First-principles data

At the PBE level, orthorhombic Zr2TaRuO8 (space group Imm2) (remark: doubtful: it includes the strain energy of another functional's geometry) shows an energy of mixing from ZrRuO4 and ZrTaO4 in the I41md structure of -102.3 meV/atom.